- N_C at the TiC(111)/4H-SiC(0001) interface, sheet concentration of 3.05×10¹⁴ atoms/cm²: r2SCAN meta-GGA (remark: the reference site may not be converged; a lone dopant may differ; an idealized interface; this method failed its lab check on Si and Ge) interface segregation energy relative to bulk 4H-SiC -2.26 eV, interface segregation energy with respect to a bulk-like site in TiC 0.20 eV, E$_{seg}$(from bulk 4H-SiC) − E$_{seg}$(from bulk TiC) -2.46 eV
- P$\bar{6}$m2 WC(10$\bar{1}$0) deposited on Pm$\bar{3}$n Nb$_3$Te(110): r2SCAN+rVV10 work of separation 4.94 J/m2, smallest cross-interface atomic separation 1.99 angstrom, work function of WC minus that of Nb$_3$Te 1.70 eV
- GaP$_{0.9375}$As$_{0.0625}$/GaP$_{0.75}$As$_{0.25}$ heterostructure on a (001) Al$_{0.25}$Ga$_{0.75}$P substrate: HSE06+SOC CBO (GaP0.75As0.25 − GaP0.9375As0.0625) -0.008 eV, VBO (GaP0.9375As0.0625 − GaP0.75As0.25) -0.159 eV, calculated band gap E$_g$ of GaP0.9375As0.0625 2.169 eV, calculated band gap E$_g$ of GaP0.75As0.25 2.001 eV
- P4$_1$2$_1$2 TeO$_2$(110)/P$\bar{3}$m1 HfSe$_2$(0001) interface: r2SCAN+rVV10 with HSE06 band edges VBO (TeO$_2$ − HfSe$_2$) -0.34 eV, CBO (TeO$_2$ − HfSe$_2$) 2.79 eV